Si: the Si(001) surface with 1 N, 2 O and 2 H added, structure 2b728a; r²SCAN; energy change from the start -4.67 eV